{"compound": "coincidence interface of Ir(111) with Ti(0001)", "system": "commensurate 16:13 supercell, rotated 13.9°, with Ti strained 2.7%/2.7%", "method": "DFT (r2SCAN)", "remark": "an idealized interface; the interface's composition is only metastable", "lowest formation energy of an interfacial Ir vacancy (against bulk Ir) [eV]": 1.18}